First-principles data

Within GAM, RbTlSc2Te4 (P-6m2, no. 187) (remark: doubtful) is found to have a one-third of the trace of the high-frequency dielectric tensor of 9.289 and an isotropically averaged refractive index n(λ → ∞) of 3.048.
Within DFT (PBEsol), Pb3Be2S5 (I4/mmm, no. 139) (remark: doubtful) is found to have a one-third of the trace of the high-frequency dielectric tensor of 14.41 and an isotropically averaged refractive index n(λ → ∞) of 3.797.
Within N12, zirconium tungstate (P-3m1, no. 164) is found to have a one-third of the trace of the high-frequency dielectric tensor of 3.531, an isotropically averaged refractive index n(λ → ∞) of 1.879 and a birefringence (n_e − n_o) of -0.124.
Within DFT (PBEsol), Li2Lu2Pd2PbSi (R3m, no. 160) (remark: doubtful) is found to have a one-third of the trace of the high-frequency dielectric tensor of 23.15 and an isotropically averaged refractive index n(λ → ∞) of 4.812.
Within DFT (PBEsol), CaNb2S6 (C2/m, no. 12) (remark: doubtful) is found to have a one-third of the trace of the high-frequency dielectric tensor of 10.25 and an isotropically averaged refractive index n(λ → ∞) of 3.202.
SrPdBi2O6 (R3, no. 146) was studied in DFT (PBEsol) (remark: doubtful), where its one-third of the trace of the high-frequency dielectric tensor equals 8.079 and its isotropically averaged refractive index n(λ → ∞) equals 2.842.
Within AK13, ZrSn5N8 (R-3m, no. 166) (remark: doubtful) is found to have a one-third of the trace of the high-frequency dielectric tensor of 7.445 and an isotropically averaged refractive index n(λ → ∞) of 2.729.
RbMg4Sb3 (P4/mmm, no. 123) was studied in DFT (PBEsol) (remark: doubtful), where its one-third of the trace of the high-frequency dielectric tensor equals 9.208 and its isotropically averaged refractive index n(λ → ∞) equals 3.034.
Within DFT (PBEsol), Li2PtBr6 (Fm-3m) (remark: doubtful) is found to have a one-third of the trace of the high-frequency dielectric tensor of 4.929 and an isotropically averaged refractive index n(λ → ∞) of 2.220.
Within DFT (PBEsol), Ba2MgSeO6 (Fm-3m) (remark: doubtful) is found to have a one-third of the trace of the high-frequency dielectric tensor of 4.582 and an isotropically averaged refractive index n(λ → ∞) of 2.141.
Within DFT (PBEsol), Cs4KCuO2S (P4/mmm, no. 123) (remark: doubtful) is found to have a one-third of the trace of the high-frequency dielectric tensor of 3.571 and an isotropically averaged refractive index n(λ → ∞) of 1.890.
Within HLE16, CdZrSi2O7 (C2) is found to have a one-third of the trace of the high-frequency dielectric tensor of 3.111 and an isotropically averaged refractive index n(λ → ∞) of 1.764.
Ba4Sb2S (I4/mmm, no. 139) was studied in AK13, where its one-third of the trace of the high-frequency dielectric tensor equals 6.992 and its isotropically averaged refractive index n(λ → ∞) equals 2.644.
GaAl4As2Sb3 (I-4m2) was studied in AK13, where its one-third of the trace of the high-frequency dielectric tensor equals 9.192 and its isotropically averaged refractive index n(λ → ∞) equals 3.032.
Within DFT (PBEsol), B3NP2 (P3m1) (remark: doubtful) is found to have a one-third of the trace of the high-frequency dielectric tensor of 8.469 and an isotropically averaged refractive index n(λ → ∞) of 2.910.
hexalithium uranate (R-3m, no. 166) was studied in DFT (PBEsol), where its one-third of the trace of the high-frequency dielectric tensor equals 3.211, its isotropically averaged refractive index n(λ → ∞) equals 1.792, its birefringence (n_e − n_o) equals -0.067 and its softest optical mode frequency at q = 0 (negative if unstable) equals 37.79 cm^-1.